Compound  Symmetry  Theory  Result  experiment
SrAlSi  P-6m2  linear response in r2SCAN  electron-phonon coupling constant 0.75  -
Mo<sub>2</sub>N (dimolybdenum nitride)  P6<sub>3</sub>/mmc  DFT-r2SCAN  formation enthalpy -0.34 eV atom⁻¹  Mo2N (phase not stated): formation enthalpy = -19.5 kcal/mol, or -0.282 eV/atom (298.15 K, combustion calorimetry)